Computed values

At the r2SCAN meta-GGA level, an added Sb atom in V2AlC in P63/mmc (having taken the site of one Al, which it pushed off) shows a magnetic moment on the Sb atom of 0 μ_B, a trace of the relaxation volume tensor of 20.9 Å3, a closest Sb-V contact of 2.71 angstrom and a closest Sb-Al contact of 2.96 angstrom.
At the r2SCAN+rVV10 level, the ligand transfer F* + Si(CH3)3(OCH3) → OCH3* + SiF(CH3)3, which hands OCH3 to a top Zn atom (originally bonded to 4 F and 1 O) on fluorinated wurtzite ZnO(10-10), with 11.9 F per nm² (1.34 nm² cell) (remark: not checked against measurements; the surface is metastable, as it has a lower form) shows a reactant adsorption energy before reaction (negative means binding) of -1.04 eV, an energy change of reaction, separated reactants to products after desorption of -0.46 eV, an energy change from the separated reactants to the products as adsorbed, desorption not included of -1.15 eV, an E$_{des}$(product) of 0.69 eV and a net reaction energy including product desorption, relative to the separated reactants, for the lowest-energy surface form found of -0.58 eV.
According to r2SCAN on HSE06 geometries, interstitial silicon (Si$_{\mathrm{i}}$) in 4H-SiC (4H polytype, charge +1, spin 1/2, about C1 symmetry, nucleus: C with 4 Si at 1.87 to 1.90 Å, 6.64 Å from the atom with the most spin) (remark: this charge is never the stable one; probably depends on the cell's size; sensitive to the k-mesh) has a spin density integrated over the atom's Voronoi cell of 0.013 electrons.
According to HSE06 hybrid DFT, a substitutional chromium impurity at the aluminum site (Cr$_{\mathrm{Al}}$) in wurtzite AlN (charge -2, spin 5/2, about C3v symmetry, nucleus: Al with 4 N at 1.87 to 1.90 Å, 5.3 Å from the atom with the most spin, mean of 6 alike) has a ²⁷Al C$_Q$ of 2.18 MHz, an EFG asymmetry parameter η of 0.80, a spin density integrated over the atom's Voronoi cell of 0.002 electrons, an atomic s spin population ρ$_s$ (PAW sphere) of 0.001 electrons and an atomic p spin population ρ$_p$ (PAW sphere) of 0.001 electrons.
At the HSE06 hybrid DFT level, a substitutional lanthanum impurity at the hafnium site (La$_{\mathrm{Hf}}$) in ordered Hf$_{0.5}$Zr$_{0.5}$O$_2$ in Pc, no. 7 (net spin 1 μB at charge 0 and 0 μB at charge -1) (remark: the same atoms are lower as another defect; such barriers missed their lab check, and real ones can be far lower) shows a classical thermal barrier for electron capture from the 1D configuration-coordinate model, starting charge state 0 of 1.50 eV.
At the rev-vdW-DF2 level, NH$_2$ adsorbed on Ru(0001) with an Cl precoverage of 5.9 nm⁻² (1.02 nm² cell) (remark: this method missed its lab check on clean surfaces) shows a ΔE$_f$ [NH$_3$(g)/H$_2$(g) reference] of -0.51 eV and a ΔE$_{ads}$ relative to the clean surface (positive = weaker adsorption) of 0.24 eV.
At the transition-state theory with Eckart tunneling on ωB97M-V//ωB97X-D3(BJ) level, the reaction of Ni(CH$_2$CHCH$_2$)$_2$ with HI to form Ni(CH$_2$CHCH$_2$)I and CH$_3$CHCH$_2$ in the gas phase (remark: this method missed its lab check on rates) shows a log₁₀ of the second-order rate constant (cm³ molecule⁻¹ s⁻¹) in the infinite-pressure limit at 100 °C of -16.0, a log₁₀ of the second-order rate constant (cm³ molecule⁻¹ s⁻¹) in the infinite-pressure limit at 200 °C of -15.4, a log₁₀ of the second-order rate constant (cm³ molecule⁻¹ s⁻¹) in the infinite-pressure limit at 300 °C of -14.9 and a log₁₀ of the second-order rate constant (cm³ molecule⁻¹ s⁻¹) in the infinite-pressure limit at 400 °C of -14.6.
At the HSE06 hybrid DFT level, the complex formed by a substitutional fluorine impurity at the oxygen site and a substitutional nitrogen impurity at the oxygen site (F$_{\mathrm{O}}$–N$_{\mathrm{O}}$) in MgO in Fm-3m, no. 225 (charge +1, spin 1/2, about C2 symmetry, nucleus: O with 6 Mg at 2.08 to 2.15 Å, 2.92 Å from the atom with the most spin, mean of 2 alike) shows an atomic p spin population ρ$_p$ (PAW sphere) of 0.026 electrons.
According to BEEF-vdW on rev-vdW-DF2 geometries, an ordered monolayer of the thiol C6H6S (R-SH → RS* + ½ H2, R = phenyl) on bare Ti(0001) (3.37 molecules per nm², 1 per cell) (remark: this kind of calculation missed its lab check; r2SCAN+rVV10's magnetism here may be an artefact; such changes were mostly too negative; a ring has leant over, and binds through its carbons; without spin, though the layer may be magnetic) has a Φ$_{coated}$ − Φ$_{uncoated}$ of -0.87 eV.
At the ωB97M-V/C-PCM//B3LYP-D4 level, the oxidation of the Si–Ge bond in the SiGe cluster model SiH$_2$(OH)-GeH$_3$ by H$_2$SO$_5$ in aqueous solution (3 further explicit waters, etchant at 1 mol/L, its parts already together, multistep oxidation) (remark: this method missed its lab check; a lower path may exist; ωB97M-V's barriers for Ge and SiGe are far above those from measured etch rates) shows a Gibbs free energy barrier at 25 °C (largest rise from the reactants or any preceding minimum) of 101.2 kJ mol⁻¹ and a common logarithm of the transition-state theory (TST) rate per bond per second with 1 molar pre-associated etchant at 25 °C of -4.9.
At the DFT (PBEsol) level, Si$_3$N$_4$ in P31c, no. 159 (α-Si3N4-type structure, in shear on (11-20) along [0001], other stresses relaxed) (remark: not checked against measurements; the indices depend on the axes' setting, which may be turned 180° about c from the usual one) shows an engineering shear strain γ$_m$ corresponding to the stress maximum of 28 %.
According to r2SCAN on HSE06 geometries, the complex formed by a substitutional beryllium impurity at the gallium site and a substitutional iron impurity at the gallium site (Be$_{\mathrm{Ga}}$–Fe$_{\mathrm{Ga}}$) in alpha-GaN (charge -1, spin 5/2, about C1 symmetry, nucleus: Ga with 4 N at 1.94 to 1.96 Å, 3.24 Å from the atom with the most spin) has a ⁶⁹Ga quadrupole coupling constant of 2.38 MHz and a spin density integrated over the atom's Voronoi cell of 0.010 electrons.
According to r2SCAN on HSE06 geometries, Ca on Al's site next to interstitial Cu in α-Al2O3 in R-3c (charge -1, spin 1/2, about C3 symmetry, nucleus: Cu with 6 O at 2.10 to 2.24 Å and 1 Al at 2.14 Å, part of the defect, 2.14 Å from the atom with the most spin) (remark: not checked against measurements; this charge is never the stable one) has a C$_Q$(⁶³Cu) of -15.7 MHz.
At the HSE06 on r2SCAN geometries level, an O atom (bonded to 4 Zn; 3.36 Å from the defect) at an O vacancy with one H 4.0 Å away (charge -1; as H on metal; the missing O was bonded to 4 Zn; the metals nearest to the vacant site are In at 1.9 Å, Zn at 2.0 Å, Zn at 2.0 Å, Zn at 2.0 Å and In at 3.2 Å) in amorphous indium-zinc oxide (1:5 In:Zn) (remark: such values missed their lab check; a learned potential made the glass; it may ionize in a larger cell; metals trap two of the electrons, and in HSE06 such forms are almost never as stable as charge +1) shows a C_Q(¹⁷O) of -2.11 MHz.
At the transition-state theory with Eckart tunneling on r2SCAN-D4//ωB97X-D3(BJ) level, the oxidative addition Pt(CH$_2$CHCH$_2$)$_2$(g) + SiHCl$_3$(g) → PtH(CH$_2$CHCH$_2$)$_2$(SiCl$_3$)(g) (remark: the same calculation in ωB97M-V missed its lab check on rates; may be far slower at low pressure) shows a log₁₀ of the second-order rate constant (cm³ molecule⁻¹ s⁻¹) in the infinite-pressure limit at 100 °C of -19.5, a log₁₀ of the second-order rate constant (cm³ molecule⁻¹ s⁻¹) in the infinite-pressure limit at 200 °C of -18.6, a log₁₀ of the second-order rate constant (cm³ molecule⁻¹ s⁻¹) in the infinite-pressure limit at 300 °C of -18.0 and a log₁₀ of the second-order rate constant (cm³ molecule⁻¹ s⁻¹) in the infinite-pressure limit at 400 °C of -17.6.
According to PBEsol ΔSCF on r2SCAN+rVV10 geometries, a surface Ti atom (bonded to 5 O and H; 0.8 Å below the adsorbate-free surface's top heavy atom) beside intact adsorbed SiH3(NiPr2) on bare TiO$_2$ anatase (101) surface (coverage 0.86 per nm²) (remark: its lab check passed, but had no case like this; less sure, as electrons probably drifted into a level that the hole pulls down; less sure for a transition metal in a compound) has a binding energy offset of the titanium 2p3/2 photoemission peak from the substrate's own peak of -0.15 eV.